| formula | symmetry | system | theory | remark | result |
|---|---|---|---|---|---|
| Zn2SnSiN4 | Pmn21 | O on N's site, site 2a at 0 0.68 0.33 | DFT-HSE06 | - | ε(0/1+) − Ev 2.52 eV; Ec − ε(0/1+) 0.03 eV |
| rock-salt MgS | - | (210) slab, terminated by half a layer of MgS over MgS | DFT-r2SCAN | - | surface energy σ 0.81 J/m^2 |
| Ti4GeSi3 | P21/m | dilute Te solute | DFT-r2SCAN | it replaces Si; with a chemical potential of -0.27 eV for the replaced atom | solution enthalpy referenced to the pure solute element 1.86 eV |
| ordered GeTe0.5Se0.5 | Pm | (010) slab, terminated by half a layer of GeSe over GeTe | r2SCAN+rVV10 | - | isotropic part of the surface stress tensor (positive for tension) 0.3 N/m |
| trigonal HfMo2O8 | P-31c | single Hf ↔ Mo site swap, charge: 0 | r2SCAN+rVV10 | - | site-exchange energy for two neighboring atoms 3.14 eV |
| ordered BeTe0.5Se0.5 | I-42d | substitutional N on the Se site (N_Se), at the defect's most favorable μ limit | r2SCAN with HSE06 band edges | - | E_f(q = 0, EF = E_VBM) 2.61 eV; E_f(q = -1, EF = E_VBM) 2.71 eV |
| ZB GaAs | - | defect pair of substitutional Si on the Ga site and substitutional Sn on the Ga site (Si_Ga–Sn_Ga) | DFT-HSE06 | shallow levels aren't counted | energetically favoured charge state throughout the gap 2 e |
| Ta6Co16Si7 | Fm-3m | (110) slab, terminated by 2 Co over 2 Ta | DFT-r2SCAN | - | E_vac − EF 4.54 eV |
| Ta2Pd3Se8 | Pbam | Pd on the Ta site (Pd_Ta) | r2SCAN with HSE06 band edges | - | N_unpaired (q = +1) 0.00; N_unpaired (q = 0) 1 |
| In4Sn3O12 | P1 | substitutional Mg on the In site (Mg_In), Wyckoff position 1a (0.53, 0.29, 0.18) | r2SCAN with HSE06 band edges | - | N_unpaired (q = +2) 1; N_unpaired (q = +1) 0.00; N_unpaired (q = 0) 1; N_unpaired (q = -1) 0.00 |
| Ba2TiS4 | Pnma | (100) surface, ending in S (out of BaS) over Ba (out of BaS), Ba, 2 S, S, Ti, Ti, S, 2 S, Ba, BaS, BaS and Ba, from the bulk band edges | DFT-HSE06 | - | E_vac − E_CBM 2.27 eV |
| Co3C | Pnma | (100) slab, terminated by Co over C | DFT-r2SCAN | - | surface relaxation Δz of the outer Co atoms (relative to the slab center, outward positive) -0.21 Å |
| BaRh2Si2 | P21/c | (110) slab, terminated by Ba over BaSi | DFT-r2SCAN | - | surface energy σ 1.02 J/m^2 |
| zinc-blende CdTe | - | defect pair of substitutional Cl on the Te site and a vacancy on the Te sublattice (Cl_Te–V_Te) | DFT-r2SCAN | the host may rearrange around Cl_Te–v_Te(+1) | ε(1+/3+) − Ev 0.37 eV |
| Ba3Hf2S7 | I4/mmm | (001) surface, ending in S over Ba, from the bulk band edges | DFT-HSE06 | - | E_vac − E_CBM 3.19 eV |
| Mg4Ag3 | I4/mmm | (103) slab, terminated by Ag over Mg, Mg, Ag and Mg | DFT-r2SCAN | - | isotropic part of the surface stress tensor (positive for tension) 1.2 N/m |